Calculated properties

1. YAgTe₂(0 0 1) surface (space group P4̄2₁m, tetragonal), terminated by 2 Te over Y, from the bulk band edges: r²SCAN+rVV10 conduction band minimum below the vacuum level 3.91 eV
2. TlTmSe₂(0001) surface (space group R3̄m, rhombohedral), terminated by half a plane of Tl over Se, from the bulk band edges: HSE06 hybrid DFT (remark: 4f levels left out) conduction band minimum below the vacuum level 2.10 eV
3. Cu₂CdGeSe₂S₂(0 0 1) surface (space group C2, monoclinic), terminated by half a plane of Cd over Se, from the bulk band edges: HSE06 hybrid DFT conduction band minimum below the vacuum level 4.19 eV
4. ZrP₂S₆(2 0 1) surface (space group P4₂/m, tetragonal), terminated by S over S, from the bulk band edges: HSE06 hybrid DFT conduction band minimum below the vacuum level 4.16 eV
5. titanite-type CaSi₂O₅(1 0 0) surface (space group C2/c, monoclinic), terminated by O over O and CaSi₂O, from the bulk band edges: r2SCAN meta-GGA conduction band minimum below the vacuum level 1.15 eV
6. K₃ZnH₅(1 0 0) surface (space group I4/mcm, tetragonal), terminated by K over 2 H, from the bulk band edges: HSE06 hybrid DFT conduction band minimum below the vacuum level -0.45 eV
7. Ca₂TaN₃(1 0 0) surface (space group Cmc2₁, orthorhombic), terminated by Ca over N, from the bulk band edges: HSE06 hybrid DFT conduction band minimum below the vacuum level -0.45 eV
8. ZnPt₃O₆(0 0 1) surface (space group Cmmm, orthorhombic), terminated by half a plane of Pt₂O₂ over ZnPtO₄, from the bulk band edges: r2SCAN meta-GGA conduction band minimum below the vacuum level 5.62 eV
9. Sr3CaCu4O8 (space group Pmmm), (001) surface, ending in CuO over SrO, CuO, SrO, CuO and CaO, from the bulk band edges: HSE06 hybrid DFT conduction band minimum below the vacuum level 4.17 eV
10. C₃₆H₃₄N₂NiO₆(0 1 1̄) surface (space group P1̄, triclinic), terminated by H over H (out of C₂OH), H, CH, H, H (out of CH₂), C₂H (out of C₃H₂), C (out of CN), N (out of CN), CH (out of C₃H₂), CH (out of CH₂), H, C, C₂O (out of C₂OH) and 3 H, from the bulk band edges: HSE06 hybrid DFT conduction band minimum below the vacuum level 2.40 eV
11. lanthanum fluoride molybdate(1 1 1̄) surface (space group C2/m, monoclinic), terminated by O over MoO and O, from the bulk band edges: r2SCAN meta-GGA conduction band minimum below the vacuum level 5.02 eV
12. VRuAs(3 1 1) surface (space group F4̄3m, cubic), terminated by Ru over As, from the bulk band edges: r2SCAN meta-GGA conduction band minimum below the vacuum level 3.86 eV
13. Sr6HfO8 (space group Fm-3m), (210) surface, ending in Sr2O2 (out of Sr4O2) over O, from the bulk band edges: HSE06 hybrid DFT conduction band minimum below the vacuum level 0.22 eV
14. anti-Ruddlesden–Popper Ba₄As₂O(1 0 1) surface, terminated by Ba over As, from the bulk band edges: r²SCAN+rVV10 conduction band minimum below the vacuum level 1.38 eV
15. ordered Sr₀.₅Ca₀.₅F₂(0001) surface (space group R3̄m, rhombohedral), terminated by F over Ca, from the bulk band edges: HSE06 hybrid DFT conduction band minimum below the vacuum level 0.43 eV
16. Ba2ZnSe3 (space group Pnma), (101) surface, ending in half a plane of Zn over 2 Se, from the bulk band edges: HSE06 hybrid DFT conduction band minimum below the vacuum level 2.96 eV
17. ScSbTe₃(1 0 2) surface (space group Pnma, orthorhombic), terminated by Sb (out of SbTe₃) over Te, 2 Te (out of SbTe₃), Sc and Te, from the bulk band edges: HSE06 hybrid DFT conduction band minimum below the vacuum level 3.48 eV
18. MgSe2 (space group Pnnm), (010) surface, ending in Se over Mg, from the bulk band edges: r2SCAN meta-GGA conduction band minimum below the vacuum level 4.04 eV
19. PbTi3O7 (space group P21/m), (001) surface, ending in O over O and Ti, from the bulk band edges: HSE06 hybrid DFT conduction band minimum below the vacuum level 2.44 eV
20. Sr2Ca(BO3)2 (space group C2/m), (20-1) surface, ending in O over B, from the bulk band edges: r2SCAN meta-GGA conduction band minimum below the vacuum level 0.86 eV
21. KPdPS₄(1 1 2) surface (space group P4₂/mnm, tetragonal), terminated by S over half a plane of P and 2 S, from the bulk band edges: r²SCAN+rVV10 conduction band minimum below the vacuum level 4.06 eV
22. copper selenophosphate(1 0 1) surface (space group I4̄2m, tetragonal), terminated by half a plane of Cu over Se and Cu, from the bulk band edges: r2SCAN meta-GGA conduction band minimum below the vacuum level 4.33 eV
23. Zn5TeSe4 (space group I-4m2), (001) surface, ending in half a plane of Zn over Se, Zn and Te, from the bulk band edges: r2SCAN meta-GGA conduction band minimum below the vacuum level 3.82 eV
24. TeSe₅(2 0 1̄) surface (space group C2, monoclinic), terminated by half a plane of Te over Se, from the bulk band edges: r²SCAN+rVV10 conduction band minimum below the vacuum level 4.14 eV
25. GeVO₄(1 0 0) surface (space group I4₁md, tetragonal), terminated by O over GeVO₂, from the bulk band edges: r²SCAN+U conduction band minimum below the vacuum level 5.42 eV
26. Gd₅Y₃O₁₂(1 1 1) surface (space group I2₁2₁2₁, orthorhombic), terminated by 3 O over 3 O and 3 O, from the bulk band edges: HSE06 hybrid DFT conduction band minimum below the vacuum level 1.37 eV
27. MgHg₂Te₃(1 1 0) surface (space group Cmc2₁, orthorhombic), terminated by MgHgTe₂ over MgHgTe₂, from the bulk band edges: r²SCAN+rVV10 conduction band minimum below the vacuum level 4.62 eV
28. Ba3CaRu2O9 (space group P-3m1), (01-11) surface, ending in Ba2O (out of Ba3O) over O, from the bulk band edges: HSE06 hybrid DFT conduction band minimum below the vacuum level 1.43 eV
29. BaSr3O4 (space group Pm-3m), (110) surface, ending in half a plane of Sr2O2 over BaSrO2, from the bulk band edges: r2SCAN meta-GGA conduction band minimum below the vacuum level 0.30 eV
30. ordered Ba₀.₅Ca₀.₅Ga₂O₄(0 1 0) surface (space group Imm2, orthorhombic), terminated by BaCaO₂ over Ga₂O₃, from the bulk band edges: HSE06 hybrid DFT conduction band minimum below the vacuum level 1.08 eV
31. Tl₂Nb₆VCl₁₈(101̄1) surface (space group R3̄, rhombohedral), terminated by Cl over 2 Cl, from the bulk band edges: r²SCAN+U conduction band minimum below the vacuum level 4.05 eV
32. Li16Ta2ON8 (space group R-3), (10-17) surface, ending in N (out of LiTaN2) over Li, half a plane of Li, half a plane of Li, N, LiTaN (out of LiTaN2) and 2 Li, from the bulk band edges: r2SCAN meta-GGA conduction band minimum below the vacuum level 0.50 eV